{"formula": "MoO(OH)Cl₂ on Mo(321)", "xc": "rev-vdW-DF2", "shortest bond from adsorbate Mo to surface Mo [Å]": 2.65, "shortest bond from adsorbate Cl to surface Mo [Å]": 2.53, "shortest bond from adsorbate O to surface Mo [Å]": 1.96, "longest Mo-Cl bond length within the adsorbate [Å]": 2.67, "longest Mo-O bond length within the adsorbate [Å]": 2.06, "O-H bond length within the adsorbate [Å]": 0.98}
{"formula": "Mo(HN(CH3)2)(NH2) adsorbed on Mo/N-terminated β-Mo2N(001)", "xc": "rev-vdW-DF2", "shortest bond from adsorbate Mo to surface Mo [Å]": 2.27, "shortest bond from adsorbate N to surface Mo [Å]": 2.16, "longest Mo-N bond length within the adsorbate [Å]": 2.24, "C-N bond length within the adsorbate [Å]": 1.48}